Computed values

1. Ti2VCN2 (I4/mmm): r²SCAN modulus of elasticity in shear 208 GPa, elastic modulus (E) 500 GPa
2. SrBr2F8 (I-4): r2SCAN+rVV10 D_calc 3.96 g cm⁻³, energy above the convex hull of competing phases -19 meV per atom, cohesive energy (E_coh) 2.98 eV/atom